## wurtzite AlN with Ca on 16.7% of the cation sites and Si on 16.7% of the cation sites, stress-free, one quasi-random Al32Ca8Si8N48 cell, uniform polarization reversal through the layered hexagonal structure
HSE06 on r2SCAN+rVV10 geometries results
theoretical E_gap (at the transition state): 3.42 eV

## polar orthorhombic (Pca21) ZrO2 with Al on 18.8% of the cation sites and compensating vacancies on 4.69% of the O sites, stress-free, one quasi-random Zr26Al6O61 cell
DFT-PBEsol results
remark: not checked against measurements; the polar phase is strongly distorted
theoretical E_gap (counting any defect levels): 3.60 eV

## wz-Al0.83Sc0.17N with a cation-site Ga concentration of 33.3%, stress-free, one quasi-random Al24Ga16Sc8N48 cell
DFT (LDA) results
remark: the same calculation in HSE06 missed its lab check
theoretical E_gap (counting any defect levels): 3.42 eV

## non-polar orthorhombic (Pbcn) HfO2 with In on 12.5% of the cation sites and Nb on 12.5% of the cation sites, stress-free, one quasi-random Hf24In4Nb4O64 cell
DFT-PBEsol results
remark: not checked against measurements
theoretical E_gap (counting any defect levels): 3.44 eV

## Hf-substituted rutile TiO2 (3 Hf_Ti per 8-f.u. cell), one quasi-random cell, stress-free, space group Imm2
DD-PBE0 on r2SCAN+rVV10 geometries results
remark: not checked against measurements
theoretical E_gap: 3.80 eV

## wurtzite GaN with In on 33.3% of the cation sites, (0001) film at +3% biaxial strain, one quasi-random Ga32In16N48 cell
HSE06 on r2SCAN+rVV10 geometries results
remark: this method missed its lab check
theoretical E_gap (counting any defect levels): 1.86 eV

## HfO2 in the polar orthorhombic Pca2_1 structure with Ca replacing 3.12% of the cations and O vacancies on 1.56% (compensating) and 1.56% (uncompensated) of the O sites, stress-free, one quasi-random Hf31CaO62 cell, uniform polarization reversal with the polar and spacer layers swapping roles
HSE06 on r2SCAN+rVV10 geometries results
theoretical E_gap (at the transition state): 2.51 eV

## wurtzite-type Al0.75Sc0.25N containing Ti at 12.5% of cation sites and charge-balancing cation vacancies at 4.17% of cation sites, stress-free, one quasi-random Al28Sc12Ti6N48 cell
HSE06 on r2SCAN+rVV10 geometries results
remark: this method missed its lab check
theoretical E_gap (counting any defect levels): 3.34 eV